TASK gives Li1 S2 Y1 [R3̄m] a computed TASK lowest direct band gap minus fundamental band gap of 1.03 eV. TASK gives layered hexagonal MgMoN₂ a computed TASK lowest direct band gap minus fundamental band gap of 0.98 eV.